Simulation summary

At the r2SCAN+rVV10 level, Cs2AuBr (cesium gold bromide) (space group P4/mmm) shows an electron effective mass m_n* (density of states) of 0.49 m_0, an electron effective density of states (Nc) at 300 K of 8.5e+18 per cm³, an energy offset of the second conduction band from the first of 1.50 eV, a hole mass of 0.65 m_0, a hole DOS effective mass of 0.60 m_0 and a 300 K effective density of valence-band states N_V of 1.2e+19 per cm³. According to r²SCAN, GeMg3N4Sr (space group I41/a) has an electron effective mass m_n* (density of states) of 0.26 m_0, an electron effective density of states (Nc) at 300 K of 3.4e+18 per cm³, an energy offset of the second conduction band from the first of 0.66 eV, a hole mass of 2.8 m_0, a hole DOS effective mass of 4.4 m_0 and a 300 K effective density of valence-band states N_V of 2.3e+20 per cm³. At the r²SCAN level, CaGa3LaOS6 (space group P21) shows an electron effective mass m_n* (density of states) of 0.75 m_0, an electron effective density of states (Nc) at 300 K of 1.6e+19 per cm³, an energy offset of the second conduction band from the first of 0.25 eV, a hole mass of 2.0 m_0, a hole DOS effective mass of 4.2 m_0 and a 300 K effective density of valence-band states N_V of 2.2e+20 per cm³. According to r²SCAN, Ag6Ge2O7 (space group P21) has an electron effective mass m_n* (density of states) of 0.49 m_0, an electron effective density of states (Nc) at 300 K of 8.5e+18 per cm³, an energy offset of the second conduction band from the first of 0.51 eV, a hole mass of 7.8 m_0, a hole DOS effective mass of 6.4 m_0 and a 300 K effective density of valence-band states N_V of 4.1e+20 per cm³. At the r2SCAN+U level, As2CeO8Rb3 (space group P-3m1) shows an electron effective mass m_n* (density of states) of 13 m_0, an electron effective density of states (Nc) at 300 K of 1.2e+21 per cm³, a spacing of the two lowest conduction bands in the spin channel of the CBM of 0.00 eV, an opposite-spin CB edge relative to the overall CB minimum of 0.13 eV, a hole DOS effective mass of 27 m_0 and a 300 K effective density of valence-band states N_V of 3.5e+21 per cm³. According to r2SCAN+U+rVV10, Rb2WCl6 (rubidium tungsten chloride) (space group C2/m) has an electron effective mass m_n* (density of states) of 4.4 m_0, an electron effective density of states (Nc) at 300 K of 2.3e+20 per cm³, a spacing of the two lowest conduction bands in the spin channel of the CBM of 0.91 eV, a hole mass of 4.7 m_0, a hole DOS effective mass of 4.3 m_0 and a 300 K effective density of valence-band states N_V of 2.3e+20 per cm³. According to r2SCAN+rVV10, Cs2RbSn2Br7 (space group I4/mmm) has an electron effective mass m_n* (density of states) of 0.80 m_0, an electron effective density of states (Nc) at 300 K of 1.8e+19 per cm³, an energy offset of the second conduction band from the first of 0.00 eV, a hole mass of 0.16 m_0, a hole DOS effective mass of 0.44 m_0 and a 300 K effective density of valence-band states N_V of 7.4e+18 per cm³. According to r²SCAN, KCu2NbS4 (potassium copper niobium sulfide) (space group Ama2) has an electron effective mass m_n* (density of states) of 4.9 m_0, an electron effective density of states (Nc) at 300 K of 2.7e+20 per cm³, an energy offset of the second conduction band from the first of 0.00 eV, a hole mass of 1.7 m_0, a hole DOS effective mass of 2.6 m_0 and a 300 K effective density of valence-band states N_V of 1e+20 per cm³. According to r2SCAN+U, Rb2Ni(H2P2O7)2·2H2O (space group P-1) has an electron effective mass m_n* (density of states) of 10 m_0, an electron effective density of states (Nc) at 300 K of 8e+20 per cm³, a spacing of the two lowest conduction bands in the spin channel of the CBM of 0.01 eV, an opposite-spin CB edge relative to the overall CB minimum of 0.62 eV, a hole mass of 12 m_0 and a hole DOS effective mass of 11 m_0. At the r2SCAN+rVV10 level, CsMgScI6 (space group P312) shows an electron effective mass m_n* (density of states) of 5.7 m_0, an electron effective density of states (Nc) at 300 K of 3.4e+20 per cm³, an energy offset of the second conduction band from the first of 0.08 eV, a hole mass of 2.0 m_0, a hole DOS effective mass of 4.6 m_0 and a 300 K effective density of valence-band states N_V of 2.5e+20 per cm³. At the r2SCAN+U level, Mn5Cr3O16 (manganese chromium oxide) (space group Cm) shows an electron effective mass m_n* (density of states) of 1.9 m_0, an electron effective density of states (Nc) at 300 K of 6.7e+19 per cm³, a spacing of the two lowest conduction bands in the spin channel of the CBM of 0.18 eV, an opposite-spin CB edge relative to the overall CB minimum of 1.48 eV, a hole mass of 3.1 m_0 and a hole DOS effective mass of 2.2 m_0. According to r2SCAN+U, K2VF6 (potassium vanadium fluoride) (space group C2/m) has an electron effective mass m_n* (density of states) of 17 m_0, an electron effective density of states (Nc) at 300 K of 1.8e+21 per cm³, a spacing of the two lowest conduction bands in the spin channel of the CBM of 0.00 eV, an opposite-spin CB edge relative to the overall CB minimum of 0.71 eV, a hole mass of 12 m_0 and a hole DOS effective mass of 5.7 m_0.